First-principles data

- Ag solute at the Σ11 (113)/[1-10] symmetrical tilt grain boundary of bcc Mo, most compressed Mo substitutional site, solute coverage 1/0.99 nm⁻²: r2SCAN (remark: this method missed its lab check) segregation energy from a substitutional site in bulk Mo (negative if bound) -0.57 eV